Q: What does r2SCAN meta-GGA give for a neutral Ni vacancy (site 2 of 8) in Ni8GeSi3 (Pm) (24-atom cell)?
A: The density of states within about 0.4 eV of the Fermi energy is 0.406 states/eV per atom.

Q: What does DFT (PBEsol) give for Ca2InN (Cmcm, no. 63)?
A: The density of states within about 0.4 eV of the Fermi energy is 0.276 states/eV per atom.

Task: estimate the DFT (PBEsol) result for CuNi3Zn4 (I4/mmm, no. 139) (at a (001) biaxial strain of +1.6%).
Answer: density of states within about 0.4 eV of the Fermi energy 0.397 states/eV per atom

Task: estimate the GFN1-xTB (tight binding) result for TaNbW2Se8 (Pmm2, no. 25).
Answer: density of states within about 0.4 eV of the Fermi energy 0.473 states/eV per atom

Q: What does DFT (PBE) give for Ta2VB6 (R-3m, no. 166)?
A: The density of states within about 0.4 eV of the Fermi energy is 0.403 states/eV per atom.

Q: What does GFN1-xTB (tight binding) give for TaW3Se8 (P-6m2)?
A: The density of states within about 0.4 eV of the Fermi energy is 0.280 states/eV per atom.

Task: estimate the AM05 result for Ti4Al3Si5 (Cm, no. 8).
Answer: density of states within about 0.4 eV of the Fermi energy 0.438 states/eV per atom

Q: What does DFT-LDA give for As on the S site (As_S) (next to 3 Ta) in TaWS2Se2 (P3m1, no. 156) (1 of 8 replaced)?
A: The density of states within about 0.4 eV of the Fermi energy is 0.384 states/eV per atom.

Q: What does DFT-LDA give for MgCuAl2 (Cmcm, no. 63)?
A: The density of states within about 0.4 eV of the Fermi energy is 0.256 states/eV per atom.

Q: What does vdW-DF-C09 give for a neutral Ta-on-Te antisite (Ta_Te) (next to 3 Ta) in TiTaTe4 (P-3m1, no. 164) (supercell of 24 atoms)?
A: The density of states within about 0.4 eV of the Fermi energy is 0.575 states/eV per atom.

Task: estimate the RPBE result for ordered Sb0.5As1.5In (P-6m2, no. 187).
Answer: density of states within about 0.4 eV of the Fermi energy 0.388 states/eV per atom

Q: What does AM05+SOC give for F on the N site (F_N) (next to 6 Mo) in VMo3N4 (P-3m1, no. 164) (-1% equibiaxial strain parallel to (0001), F doping level 25%)?
A: The density of states within about 0.4 eV of the Fermi energy is 0.495 states/eV per atom.

Task: estimate the DFT (PBE) result for Ga on the Al site (Ga_Al) in B20 PtAl (with 6.25% gallium) (remark: doubtful).
Answer: density of states within about 0.4 eV of the Fermi energy 0.181 states/eV per atom

Q: What does DFT-LDA give for Se on the N site (Se_N) in ordered Hf0.5Zr0.5N (P-6m2, no. 187) (with 12.5% selenium)?
A: The density of states within about 0.4 eV of the Fermi energy is 0.286 states/eV per atom.

Q: What does r2SCAN meta-GGA give for a neutral C interstitial (C_i) in BaPtSi3 (I4mm, no. 107) (supercell of 25 atoms)?
A: The density of states within about 0.4 eV of the Fermi energy is 0.316 states/eV per atom.

Q: What does DFT-LDA give for IrRhNiAl3 (P4mm, no. 99) (remark: doubtful: the average over energy may be far from the value at the Fermi level itself, and can even change the other way)?
A: The density of states within about 0.4 eV of the Fermi energy is 0.384 states/eV per atom.

Q: What does DFT-LDA give for Cd5Sn (R32, no. 155)?
A: The density of states within about 0.4 eV of the Fermi energy is 0.371 states/eV per atom.

Task: estimate the optB86b-vdW result for In substituting for Mo in MoC (P63/mmc) (1 in 18).
Answer: density of states within about 0.4 eV of the Fermi energy 0.381 states/eV per atom

Task: estimate the DFT-LDA result for a neutral Pd vacancy (V_Pd) in MnPd (Pm-3m, no. 221) (supercell of 32 atoms) (remark: doubtful).
Answer: density of states within about 0.4 eV of the Fermi energy 0.651 states/eV per atom

Task: estimate the DFT (PBEsol) result for Sr2RuNbO6 (I4/m).
Answer: density of states within about 0.4 eV of the Fermi energy 0.298 states/eV per atom, spin polarization around the Fermi energy -53.44 % and largest atomic spin magnetic moment 0.575 Bohr magnetons

Q: What does RPBE give for O on the H site (O_H) in ε-TiH2 (I4/mmm, no. 139) (with 12.5% oxygen)?
A: The density of states within about 0.4 eV of the Fermi energy is 0.375 states/eV per atom.

Task: estimate the DFT (PBEsol) result for delta-AuSn (P6_3/mmc, no. 194) (remark: doubtful).
Answer: density of states within about 0.4 eV of the Fermi energy 0.318 states/eV per atom

Q: What does DFT (PBEsol) give for a neutral H interstitial (H_i) in TaSiC2 (P3m1, no. 156) (supercell of 36 atoms)?
A: The density of states within about 0.4 eV of the Fermi energy is 0.293 states/eV per atom.

Q: What does r²SCAN+rVV10 give for ZrTiCoSi2 (I-4m2)?
A: The density of states within about 0.4 eV of the Fermi energy is 0.589 states/eV per atom, the spin polarization around the Fermi energy is 37.22 % and the largest atomic spin magnetic moment is 1.189 Bohr magnetons.

Task: estimate the r2SCAN meta-GGA result for LiIn3 (Pm-3m, no. 221).
Answer: density of states within about 0.4 eV of the Fermi energy 0.355 states/eV per atom

Q: What does GFN1-xTB (tight binding) give for S on the Se site (S_Se) (site 2 of 4) in NbW3Se8 (P-6m2, no. 187) (1 of 24 replaced)?
A: The density of states within about 0.4 eV of the Fermi energy is 0.332 states/eV per atom.

Q: What does DFT (PBE) give for ordered Sn0.4Si0.6 (Cm, no. 8)?
A: The density of states within about 0.4 eV of the Fermi energy is 0.135 states/eV per atom.

Task: estimate the DFT (PBEsol) result for Si4Ge3C (Pm).
Answer: density of states within about 0.4 eV of the Fermi energy 0.121 states/eV per atom

Task: estimate the DFT (PBEsol) result for Co on the Fe site (Co_Fe) (site 3 of 4) in Fe3Ni2 (P4/mmm, no. 123) (with 8.33% cobalt) (remark: doubtful).
Answer: density of states within about 0.4 eV of the Fermi energy 0.880 states/eV per atom, spin polarization around the Fermi energy -21.53 % and net magnetic moment of the simulation cell (spin only) 33.67 Bohr magnetons

Task: estimate the LDA (VWN) result for Ge3Sn (P-4m2).
Answer: density of states within about 0.4 eV of the Fermi energy 0.090 states/eV per atom

Q: What does DFT (PBE) give for a substitutional Ru dopant (Ru_Co) in face-centered cubic Co (with 12.5% ruthenium)?
A: The density of states within about 0.4 eV of the Fermi energy is 1.291 states/eV per atom, the spin polarization around the Fermi energy is -43.18 %, the net magnetic moment of the simulation cell (spin only) is 12.42 Bohr magnetons and the largest atomic spin magnetic moment is 1.949 Bohr magnetons.

Q: What does MS2 give for SrAg2Ge2 (I4/mmm, no. 139)?
A: The density of states within about 0.4 eV of the Fermi energy is 0.321 states/eV per atom.